Computed values

According to DFT (LDA), a two-layer MoSSe stack with atomic planes Se, Mo, S, S, Mo, Se from bottom to top, in AbA AbA stacking (8 GPa out-of-plane compression, bottom-to-top site notation, anions capitalized) (remark: not checked against measurements) has a GSFE (enthalpy) w.r.t. AbA BcB stacking of 371.32 meV per unit cell and a van der Waals gap (distance between facing atomic planes) of 3.060 Å. According to r2SCAN+rVV10, a bilayer of WSSe (Se-W-S from the bottom) on WSSe (S-W-Se from the bottom) with its upper layer shifted 5/12 of the cell's long diagonal from AbA AbA stacking (under a vertical pressure of 2 GPa, sites lettered from the bottom, anions in capitals, AbA BcB is at 1/3) (remark: not checked against measurements) has a GSFE (enthalpy) w.r.t. AbA BcB stacking of 13.15 meV per unit cell, a van der Waals gap (distance between facing atomic planes) of 3.160 Å and an electrostatic potential difference (vacuum above minus vacuum below) of -37.5 mV.